r2SCAN+rVV10 gives a surface Pt atom (bonded to 9 Pt, and to As of the adsorbate; 0.1 Å above the adsorbate-free surface's top heavy atom; one of 2 alike) beside reacted AsH3 (split into As (on Pt) and 3 × H (on Pt)) on clean Pt(111) (adsorption density 0.94 nm⁻²) (remark: other products may be lower) a shortest bond length Pt-Pt of 2.74 Å, a longest bond length Pt-Pt of 2.92 Å and a bond length Pt-As (to the adsorbate) of 2.37 Å.